formula; space group; case; functional; remark; result
m-hafnium oxide; -; substitutional Ba impurity at the Hf site; DD-RSH-CAM; -; lowest value of q among the stable charge states -2 e
wz-CoO(0001) with 5.7 bridging OH nm⁻², as a model of the native oxide on cobalt; -; reaction O-H* + Ru(dmbd)(CO)3 → O-Ru(CO)3(dmbd·H)* (Ru(dmbd)(CO)3 = tricarbonyl(2,3-dimethylbutadiene)ruthenium), in-plane cell area 1.40 nm²; rev-vdW-DF2//r2SCAN+rVV10; "r2SCAN+rVV10 missed its lab check on barriers; a lower path may exist; this method nearly closes the oxide's gap"; "activation barrier from the adsorbed state 1.60 eV; transition-state energy relative to the separated reactants 1.10 eV"
reaction acac* → CH3C(CH)O* + CH3CO* on Ni/Si-terminated NiSi(111); -; acac: acetylacetonate; optB88-vdW//rev-vdW-DF2; not checked against measurements; reaction energy with each species adsorbed separately -0.43 eV
reaction TiBr4* + Si* → TiBr3* + SiBr* on Si-terminated C49-TiSi2(021) (axes a < c < b); -; -; harmonic transition-state theory on r2SCAN+rVV10//rev-vdW-DF2; "the same calculation in rev-vdW-DF2 missed its lab check on barriers; the path may rise further; only an estimate, as no saddle converged"; "log10 of the forward rate constant in s⁻¹ at 200 °C, per site at unit coverages 9.9; log10 of the forward rate constant in s⁻¹ at 300 °C, per site at unit coverages 10.3; log10 of the forward rate constant in s⁻¹ at 400 °C, per site at unit coverages 10.5"
SiFN(CH₃)₂ on the Co/Si-terminated (100) surface of CoSi; -; -; RPBE//rev-vdW-DF2; the same calculation in rev-vdW-DF2 missed its lab check; formation energy, gas references CH₄, NH₃, SiH₄, HF and H₂ 0.61 eV
Mo substituting for Si at the coincidence interface of tetragonal MoSi2(110) with Ti(0001); -; area per antisite 0.71 nm², commensurate at 4:9 surface cells, twist angle of 0.1°, in-plane strains of 2.8% and 2.5% in Ti; r²SCAN; "not checked against measurements; an idealized interface, with no sites tried inside the Ti; a lower, rearranged form isn't counted"; E_seg,min (from a substitutional site in bulk MoSi₂, negative if bound) -2.23 eV
beta-silicon nitride; -; substitutional P impurity at the Si site adjacent to H in an interstitial position, M_tot = 0 μ_B at q = +2, M_tot = 1 μ_B at q = +1, metastable state at q = +2; DD-r2SCAN; "a lower electronic state was found; it has rearranged away from the named sites; one charge is never the lowest (negative U); the pair isn't bound at some charges; one vibration describes it poorly; such barriers missed their lab check, and real ones can be far lower"; classical thermal barrier for hole capture from the 1D configuration-coordinate model, starting charge state +1 0.19 eV
α-quartz SiO2; P3221; Pb on Si's site, charge +1, spin 1/2, about C1 symmetry; r2SCAN on HSE06 geometries; HSE06, which gave the structure, may spread the hole too far; "summed spin population Σρ(O) 1.03 electrons; summed spin population Σρ(Pb) -0.01 electrons; summed spin population Σρ(Si) -0.03 electrons"